DFT results

a calculation of effective masses (r2SCAN on HSE06's structure, without spin-orbit coupling) predicts that Na$_3$YIn$_2$O$_6$ [C2/m, no. 12] has a ⟨m$_h$*⟩ of 4.22 m0, a DOS effective mass of electrons m$_{de}$ of 0.35 m0, an effective electron mass m$_n$* in the direction of lowest mass of 0.33 m0, a maximum directional electron effective mass of 0.43 m0, a splitting between the lowest and next conduction bands at the conduction band minimum of 3.68 eV and a density of states effective mass of holes m$_{dh}$ of 8.32 m0.
r2SCAN+rVV10, averaged at 300 K gives In$_2$ZrS$_4$Cl$_2$ [C2/m, no. 12] a ⟨m$_h$*⟩ of 0.98 m0.